Calculated properties

When the reaction [C4H10O3P]H* + MoCl5 → [C4H10O3P]MoCl4* + HCl at a full inhibitor layer of butylphosphonic acid (bound by BuPO3H2 → PC4H10O3* + ½ H2; 5.7 per nm²) on clean (0001) surface of ruthenium (1.57 nm² slab cell, gas phase at 10 Pa) is calculated with transition-state theory on rev-vdW-DF2//r2SCAN+rVV10 (remark: not checked against measurements; each molecule is taken to wait as the bound ion; from a constrained structure, not a true saddle; the reference layer relaxed to a lower form; with estimated vibrations), the log10 of the reaction probability per surface collision at 400 °C is -27.2. We ran HSE06-D3(BJ)//r2SCAN+rVV10 on the etch step PF3(g) → F (on 1 Si) + PF2 (on 1 Si) (PF3 breaking its P-F bond) on adsorbate-free Si(100)-p(2×2) with tilted Si–Si dimers (simulation cell of 1.18 nm²) (remark: its electronic state is in doubt; its k-points omit Γ, so the gap may be too wide) and found that its theoretical E_g of the thin slab with adsorbed products, surface states included is 0.53 eV. We ran LAK on r2SCAN geometries on a Zn atom (neighbours O at 1.90, 1.91 and 2.00 Å; H at 1.85 Å; nearest metal Zn at 2.74 Å; 1.66 Å from the defect) at an O vacancy holding two H (charge +1; as one H on metal and a hydroxyl; the missing O was bonded to 2 Ga and 2 Zn; nearest metals Zn at 1.7 Å, Ga at 1.9 Å, Ga at 2.3 Å, Zn at 2.5 Å and Ga at 3.4 Å) in amorphous In-Ga-Zn oxide (In:Ga:Zn = 1:3:2) (remark: a learned potential made the glass; it may ionize in a larger cell; this form is never the stable one in HSE06) and found that its atomic s spin population ρ_s in the PAW sphere is 0.029 electrons, its p component of the local spin magnetization in the PAW sphere is 0.032 electrons and its net spin of d character in the atom's projector augmented-wave sphere is 0.011 electrons. When adsorbed atomic S on the (111) surface of Pt (Fm-3m) (unreconstructed, with the A step (close-packed, with a square microfacet), on the vicinal (557) surface with terraces 13.6 Å wide, one S per 8.3 Å of step, with S at the step, bonded to 2 Pt of the step's edge) is calculated with PBEsol (remark: not checked against measurements; on a coarse k-mesh; may be a saddle), the energy above the most favorable binding site at the step is 0.41 eV. When an extra ruthenium atom in porous organosilicate glass (SiCOH) with a 2:3 methyl-to-Si ratio (E_F = E_CBM − E_g/2) is calculated with r2SCAN (remark: not checked against measurements; the glass is a bond-switching model), the energetically favoured charge state is 0.00 e. We ran ωB97M-V//PBE0-D3(BJ) on the gas-phase reaction MnCp(CO)2(OH2) → MnCp(CO)2 + H2O (remark: this method missed its lab check; unsure, as CCSD(T) disagrees; a ground state's spin is unsure) and found that its BDE_298 is 54.1 kJ/mol, its Gibbs free energy change of the reaction at 298 K and 1 bar is 6 kJ/mol, its Gibbs free energy change of the reaction at 500 K and 1 bar is -28 kJ/mol and its Gibbs free energy change of the reaction at 700 K and 1 bar is -61 kJ/mol. When Cu(hfac)2 adsorbed on Al-terminated θ-CuAl2(001) precovered with 0.5 hfac per nm² (1.83 nm² cell, hfac: hexafluoroacetylacetonate) is calculated with rev-vdW-DF2 (remark: an adsorbed state may be short-lived; it may split as it lands), the shortest Cu-Cu bond length at the adsorbate/surface interface is 2.41 Å, the d_min(Cu–Al), adsorbate Cu to surface Al is 2.53 Å, the d_min(O–Al), adsorbate O to surface Al is 1.77 Å, the d_min(C–Al), adsorbate C to surface Al is 2.10 Å, the d_min(F–Al), adsorbate F to surface Al is 2.22 Å and the d_max(Cu-O) within the adsorbate is 2.22 Å. When a surface Ge atom (bonded to 3 Ge, and to O of the adsorbate; 0.5 Å below the adsorbate-free surface's top heavy atom) beside intact adsorbed MoO2Cl2 on adsorbate-free Ge(100) with buckled Ge-Ge dimers in a p(2×2) arrangement (surface concentration Γ = 0.78 nm⁻²) is calculated with HSE06 ΔSCF on r2SCAN+rVV10 geometries (remark: its lab check passed, but had no case like this; a 3p hole stands in for the 3d one), the germanium 3d5/2 ionisation energy referred to the adsorbate-free surface's vacuum level after calibration against a single measured line is 34.26 eV and the germanium 3d5/2 core-electron binding energy shift (ΔCEBE) from the same level in the substrate is 0.44 eV. When As on N's site in β-Si3N4 (P63/m) (6h N site, neutral, As relaxed off the site, 1e20 defects/cm³, averaged over directions) is calculated with r2SCAN + T-matrix and Boltzmann transport (remark: this method missed its lab check; may not be converged in the phonon mesh; this method makes the pure crystal's conductivity far too high), the LTC at 300 K with the defect modelled solely by its mass difference ΔM is 99.6 W/(m·K) and the κ_lat at 300 K with the defect modeled as a pure force-constant perturbation is 111 W/(m·K). When the H interstitial at the (110) twin boundary of MnP-type NiSi (1.47 solute atoms/nm²) is calculated with LAK + Landauer transport (remark: the same calculation in r2SCAN missed its lab check on pure metals' clean boundaries), the solute-induced increase in specific grain boundary resistance is 0.010 fΩ m², the areal resistance is 1.19 fΩ m², the mean electron reflection probability is 41.7 % and the areal Landauer conductance is 0.3495 ×10¹⁵ S/m². We ran r2SCAN on AsGaIn≡As• near Al₂O₃ on As-terminated In₀.₅Ga₀.₅As(001) (0.9 Å into the In0.5Ga0.5As from interface 1, the upper As-terminated (001) face of In0.5Ga0.5As against Al2O3, Fermi level at the VBM of In0.5Ga0.5As, against H2 molecules) (remark: one site in one model; the carrier is trapped on other atoms nearby; not checked against measurements) and found that its E^f (q = 0), H-passivated site as reference is 0.52 eV. We ran r2SCAN on a Zn atom (neighbours O at 1.88, 1.92 and 1.93 Å; nearest metal In at 3.09 Å; 2.01 Å from the defect) at an O vacancy (charge +1; the missing O was bonded to 1 In, 1 Ga and 2 Zn; nearest metals Ga at 1.8 Å, Zn at 2.0 Å, In at 2.3 Å, Zn at 2.6 Å and Ga at 3.5 Å) in underdense amorphous InGaZnO₄ of density 5.53 g/cm³ (remark: not checked against measurements; a learned potential made the glass; the isotropic part lacks core polarization; this form is never the stable one in HSE06) and found that its ⁶⁷Zn Fermi contact coupling constant is 136 MHz, its ⁶⁷Zn hyperfine coupling A_xx (smallest-magnitude principal value) is 129 MHz, its principal ⁶⁷Zn HFCC (middle in magnitude) is 130 MHz and its largest-magnitude ⁶⁷Zn A-tensor principal component is 149 MHz. We ran RPBE-D3//r2SCAN+rVV10 on WCl₆ adsorbed on the hydrogen-terminated Si₀.₅Ge₀.₅(100) surface with a (2×1) dimer reconstruction and a single H on each dimer atom (molecularly adsorbed at 0.82 per nm²) (remark: not checked against measurements; the gap nearly closes, so it's sensitive to the cell and method; one random arrangement of the alloy) and found that its adsorption energy E_ads (negative = exothermic) is -0.71 eV. We ran HSE06 on r2SCAN+rVV10 geometries on scandium-doped bulk GaN in the graphite-like hexagonal phase (sheets held planar, 41.7% doping on a cation basis, dopants filling neighboring sheets one by one) (variable-cell relaxation to zero stress, Ga₂₈Sc₂₀N₄₈ supercell) (remark: this method missed its lab check) and found that its theoretical energy gap (counting any defect levels) is 3.04 eV. We ran r2SCAN-D4//ωB97X-D3(BJ) on the ionizing collision of an electron with a free TeO₂Br molecule producing TeOBr + O⁺ + 2e (remark: not checked against measurements) and found that its thermochemical reaction threshold ΔE(0 K) is 16.35 eV. When the gas-phase reaction WOCl4(OH2) → WOCl4 + H2O is calculated with CCSD(T)//PBE0-D3(BJ), the BDE_298 is 58.6 kJ/mol.